Simulation summary

r2SCAN gives a neutral Al vacancy (V_Al) in 211 MAX phase AlNb₂C (32 atoms per supercell, pure elements as reference) (remark: doubtful) a formation enthalpy of 3.35 eV.

PBE+D3(BJ) predicts that a neutral Pt vacancy (V_Pt) (site 2 of 3) in Pt₃TeSe₅ in P3m1 (36 atoms per supercell, pure elements as reference) has a formation enthalpy of 2.13 eV.

PBE gives a neutral Os-on-S antisite (Os_S) in pyrite-type osmium disulfide (24-atom simulation cell, S-rich chemical potentials) (remark: doubtful) a formation enthalpy of 5.41 eV.

PBEsol gives the neutral Sn self-interstitial (Snᵢ) in SnSSe in P3̄m1 (24 atoms per supercell, pure elements as reference) (remark: doubtful: it includes the strain energy of another functional's geometry) a formation enthalpy of 0.33 eV.

PBEsol predicts that a neutral N vacancy (site 2 of 3) in Ga2AlN3 in Cmc21 (24-atom cell, from the pure elements) has a formation enthalpy of 4.12 eV.

PET-OMat-S (machine-learned potential) gives a neutral Al vacancy (V_Al) (3-fold site) in aluminum selenide (Al₂Se₃) in R3 (30-atom simulation cell, Al-rich chemical potentials) (remark: doubtful: the cell, or its vacuum, may be too small for this result) a formation enthalpy of 2.03 eV.

PBEsol gives a neutral Si-on-S antisite (Si_S) in Co₃SeSi₂S in R3m (28 atoms per supercell, pure elements as reference) a formation enthalpy of 0.82 eV.

PBE gives a neutral O interstitial defect (Oᵢ) in C15 W₂Hf (24-atom simulation cell, Hf-rich chemical potentials) (remark: doubtful: it includes the strain energy of another functional's geometry) a formation enthalpy of -1.57 eV.

r²SCAN+D3(BJ) predicts that a neutral Cs vacancy (V_Cs) in Laves phase Bi₂Cs in Fd3̄m (24-atom simulation cell, Cs-rich chemical potentials) (remark: doubtful: it includes the strain energy of another functional's geometry) has a formation enthalpy of 2.22 eV.

revPBE gives a neutral N vacancy (V_N) (next to 3 Ti and 3 Zr) in Ti₂ZrN₃ in P3̄m1 (24 atoms per supercell, pure elements as reference) (remark: doubtful: it includes the strain energy of another functional's geometry) a formation enthalpy of 2.95 eV.

PET-OMat-S (machine-learned potential) gives a neutral Ga vacancy (V_Ga) (site 2 of 2) in AlGa₃As₄ in Pmm2 (32 atoms per supercell, pure elements as reference) a formation enthalpy of 3.18 eV.

LDA predicts that the neutral Ge self-interstitial (Geᵢ) in SiGe in P3m1 (Ge-rich limit, 24-atom supercell under +1.5% (0001) biaxial strain ({111} of the parent cubic lattice)) (remark: doubtful: it includes the strain energy of another functional's geometry) has a formation enthalpy of 3.02 eV.

PET-MAD-S 1.6 (machine-learned potential) predicts that a neutral Zr vacancy (V_Zr) in Ti₃ZrN₄ in Pm3̄m (32 atoms per supercell, pure elements as reference) has a formation enthalpy of 3.51 eV.

LAK predicts that a neutral Al-on-Ga antisite (Al_Ga) in Al₂GaScN₄ in P3m1 (32 atoms per supercell, pure elements as reference) (remark: doubtful: it includes the strain energy of another functional's geometry) has a formation enthalpy of -1.84 eV.

PBEsol predicts that a neutral Cd vacancy in CdHgTe2 in P3m1 (36-atom cell, from the pure elements) has a formation enthalpy of 2.11 eV.

PBE gives a neutral Ge-on-P antisite in GeP3 in R-3m (32-atom cell, Ge-rich) (remark: doubtful: it includes the strain energy of another functional's geometry) a formation enthalpy of 0.52 eV.